Simulation summary

* SiPh(OMe)3 adsorbed on bare Co(0001), 0.68 intact molecules per nm²: r2SCAN+rVV10 adsorbate charge state from Bader charge analysis (net charge, electron gain negative) -0.71 e, ΔΦ_ads -1.58 eV, unsigned net spin moment of the adsorbate by Hirshfeld population analysis 0.39 Bohr magnetons
* MoO adsorbed on Mo/N-terminated β-Mo2N(001): rev-vdW-DF2 sum of net atomic Bader charges over the adsorbate -0.42 e, ΔΦ (after minus before adsorption) at one adsorbate per 1.08 nm² 0.08 eV, highest-frequency harmonic mode of the adsorbate 683 1/cm
* PH3 adsorbed on fluorinated α-Al2O3(0001), with 15.3 bridging F per nm², coverage 0.73 per nm², intact: r2SCAN+rVV10 adsorbate charge state from Bader charge analysis (net charge, electron gain negative) 0.02 e, adsorption-induced vacuum level shift -0.04 eV
* ZnEt2 adsorbed on bare MgO(100), coverage 0.71 per nm², intact: r2SCAN+rVV10 adsorbate charge state from Bader charge analysis (net charge, electron gain negative) -0.16 e, adsorption-induced vacuum level shift 0.35 eV
* Al/Ni-terminated NiAl(110) with adsorbed NH₂CH₂CH₂N: rev-vdW-DF2 sum of net atomic Bader charges over the adsorbate -1.32 e, ΔΦ (after minus before adsorption) at one adsorbate per 0.94 nm² -1.25 eV, highest-frequency harmonic mode of the adsorbate 3363 1/cm
* Co(CO)₃(NO) on Co/Si-terminated CoSi(100) with 20.5 preadsorbed Co atoms/nm², simulation cell of 1.17 nm² in the surface plane: rev-vdW-DF2 (remark: an adsorbed state may be short-lived; it may split as it lands) sum of net atomic Bader charges over the adsorbate -1.77 e, work-function difference between the surface with and without the adsorbate 0.57 eV, highest-frequency harmonic mode of the adsorbate 2032 1/cm
* tricarbonyl(2,3-dimethylbutadiene)ruthenium adsorbed on bare TiN(100), 0.86 intact molecules per nm²: r2SCAN+rVV10 adsorbate charge state from Bader charge analysis (net charge, electron gain negative) -1.29 e, ΔΦ_ads 0.49 eV
* Ru(tmm)(CO)2 adsorbed on Ru(0001), tmm: trimethylenemethane: rev-vdW-DF2 sum of net atomic Bader charges over the adsorbate -0.66 e, ΔΦ (after minus before adsorption) at one adsorbate per 1.02 nm² -0.32 eV, highest-frequency harmonic mode of the adsorbate 3087 1/cm
* surface-bound CCC on aluminum-terminated θ-CuAl₂(001): rev-vdW-DF2 (remark: the surface itself rearranges) sum of net atomic Bader charges over the adsorbate -2.83 e, ΔΦ (after minus before adsorption) at one adsorbate per 1.46 nm² 0.41 eV, highest-frequency harmonic mode of the adsorbate 1695 1/cm
* α-cristobalite SiO₂(101) (4.9 single silanols per nm²) with adsorbed AsCl₃, 0.61 intact molecules per nm²: r2SCAN+rVV10 adsorbate charge state from Bader charge analysis (net charge, electron gain negative) 0.00 e, adsorption-induced vacuum level shift 0.23 eV
* Ti(OiPr)4 adsorbed on hydroxylated monoclinic HfO2(-111), with 2.3 terminal OH, 2.3 bridging OH and 2.3 H2O per nm², 0.57 intact molecules per nm²: r2SCAN+rVV10 (remark: a bond of the surface opens) adsorbate charge state from Bader charge analysis (net charge, electron gain negative) -0.03 e, adsorption-induced vacuum level shift -0.52 eV
* Co(CH₂CHCH₂)(CO)₂ on Si-terminated CoSi₂(111): rev-vdW-DF2 (remark: some starts fell apart, so it may be short-lived) sum of net atomic Bader charges over the adsorbate -1.36 e, ΔΦ (after minus before adsorption) at one adsorbate per 1.12 nm² -0.44 eV, highest-frequency harmonic mode of the adsorbate 3117 1/cm
* Ta(CH₃) on Si-terminated TaSi₂(10-12): rev-vdW-DF2 sum of net atomic Bader charges over the adsorbate 0.67 e, ΔΦ (after minus before adsorption) at one adsorbate per 1.53 nm² -0.15 eV, highest-frequency harmonic mode of the adsorbate 2982 1/cm
* IrH(PF₃)₃ adsorbate on Ir(111): rev-vdW-DF2 sum of net atomic Bader charges over the adsorbate 0.02 e, ΔΦ (after minus before adsorption) at one adsorbate per 1.61 nm² 0.01 eV, highest-frequency harmonic mode of the adsorbate 1533 1/cm
* TaCl₅ on OH-terminated hexagonal La₂O₃(0001) with 10.0 OH per square nanometre, 0.83 intact molecules per nm²: r2SCAN+rVV10 (remark: one of several forms of this termination; the surface is metastable, as it has a lower form; a bond of the surface opens) adsorbate charge state from Bader charge analysis (net charge, electron gain negative) -0.47 e, adsorption-induced vacuum level shift 2.24 eV
* BF2 adsorbed on Mo(321) precovered with 23.4 B per nm², 1.11 nm² cell: rev-vdW-DF2 (remark: the layer has a lower arrangement that the search missed) sum of net atomic Bader charges over the adsorbate -0.01 e, work-function difference between the surface with and without the adsorbate 0.30 eV, highest-frequency harmonic mode of the adsorbate 1299 1/cm
* NO/RuAl(110), clean surface, 1.00 intact molecules per nm²: r2SCAN+rVV10 (remark: at best metastable, as a reacted form is lower in r2SCAN+rVV10) adsorbate charge state from Bader charge analysis (net charge, electron gain negative) -0.34 e, ΔΦ_ads 0.05 eV, unsigned net spin moment of the adsorbate by Hirshfeld population analysis 0.00 Bohr magnetons
* HCOOH adsorbed on Si(100)-(2×1), with one OH and one H on each dimer, and every OH on the same side of the row, coverage 0.85 per nm², intact: r2SCAN+rVV10 (remark: at best metastable, as a reacted form is lower in r2SCAN+rVV10) adsorbate charge state from Bader charge analysis (net charge, electron gain negative) -0.03 e, adsorption-induced vacuum level shift 0.04 eV
* Al(NMe2)3 adsorbed on β-Si3N4(0001) with 6.0 NH2 and 6.0 NH per nm², coverage 0.67 per nm², intact: r2SCAN+rVV10 adsorbate charge state from Bader charge analysis (net charge, electron gain negative) -0.01 e, adsorption-induced vacuum level shift 0.93 eV
* atomic hydrogen adsorbed on rhodium (211) with hydrogen preadsorbed at 15.0 atoms/nm², simulation cell of 1.07 nm² in the surface plane: rev-vdW-DF2 sum of net atomic Bader charges over the adsorbate -0.11 e, work-function difference between the surface with and without the adsorbate -0.02 eV, highest-frequency harmonic mode of the adsorbate 1143 1/cm
* SiF₂CH₃/PtSi(011), Si-terminated, axes b < a < c: rev-vdW-DF2 sum of net atomic Bader charges over the adsorbate 0.05 e, ΔΦ (after minus before adsorption) at one adsorbate per 1.58 nm² 0.06 eV, highest-frequency harmonic mode of the adsorbate 3027 1/cm
* NH₃ adsorbed on AlN(0001), F-terminated at θ = 3/4 with respect to top Al, 1.00 intact molecules per nm²: r2SCAN+rVV10 (remark: the slab has an unscreened polarization field; a bond of the surface opens) adsorbate charge state from Bader charge analysis (net charge, electron gain negative) 0.05 e, adsorption-induced vacuum level shift 0.33 eV
* Zn(C2H5)2 on bare Cu(111), 0.67 intact molecules per nm²: r2SCAN+rVV10 (remark: at best metastable, as a reacted form is lower in r2SCAN+rVV10) adsorbate charge state from Bader charge analysis (net charge, electron gain negative) -0.03 e, ΔΦ_ads -0.40 eV
* SiCl₄ on the As-dimer-terminated GaAs(100)-(2×2) surface with one H on each dimer, 0.78 intact molecules per nm²: r2SCAN+rVV10 adsorbate charge state from Bader charge analysis (net charge, electron gain negative) -0.03 e, adsorption-induced vacuum level shift -0.11 eV
* C₂H₅ adsorbate on Ni(111): rev-vdW-DF2 sum of net atomic Bader charges over the adsorbate -0.25 e, ΔΦ (after minus before adsorption) at one adsorbate per 0.85 nm² -0.63 eV, highest-frequency harmonic mode of the adsorbate 3011 1/cm
* CH₃CH(CH₂)OH adsorbate on W(110): rev-vdW-DF2 sum of net atomic Bader charges over the adsorbate -0.46 e, ΔΦ (after minus before adsorption) at one adsorbate per 1.14 nm² -0.99 eV, highest-frequency harmonic mode of the adsorbate 3581 1/cm
* Ni(PF₃)₃ on Si-terminated NiSi₂(111): rev-vdW-DF2 sum of net atomic Bader charges over the adsorbate -0.15 e, ΔΦ (after minus before adsorption) at one adsorbate per 1.54 nm² 0.12 eV, highest-frequency harmonic mode of the adsorbate 854 1/cm
* Al[N(CH₃)₂]2 adsorbate on Al₃Sc(111) with mixed Al/Sc termination: rev-vdW-DF2 sum of net atomic Bader charges over the adsorbate -0.27 e, ΔΦ (after minus before adsorption) at one adsorbate per 1.16 nm² -0.51 eV, highest-frequency harmonic mode of the adsorbate 3022 1/cm
* NO on 1L h-BN, free-standing, 0.74 intact molecules per nm²: r2SCAN+rVV10 adsorbate charge state from Bader charge analysis (net charge, electron gain negative) -0.03 e, adsorption-induced vacuum level shift 0.03 eV, unsigned net spin moment of the adsorbate by Hirshfeld population analysis 0.98 Bohr magnetons
* BF₂ adsorbate on Pt(111): rev-vdW-DF2 sum of net atomic Bader charges over the adsorbate 0.24 e, ΔΦ (after minus before adsorption) at one adsorbate per 1.29 nm² 0.17 eV, highest-frequency harmonic mode of the adsorbate 1289 1/cm
* Ni/Si-terminated NiSi(111) with adsorbed CH₂OH: rev-vdW-DF2 sum of net atomic Bader charges over the adsorbate -0.69 e, ΔΦ (after minus before adsorption) at one adsorbate per 1.16 nm² -0.43 eV, highest-frequency harmonic mode of the adsorbate 3341 1/cm
* TaBr2 adsorbed on Al-terminated Al3Ta(110): rev-vdW-DF2 sum of net atomic Bader charges over the adsorbate -0.53 e, ΔΦ (after minus before adsorption) at one adsorbate per 1.4 nm² 0.61 eV, highest-frequency harmonic mode of the adsorbate 219 1/cm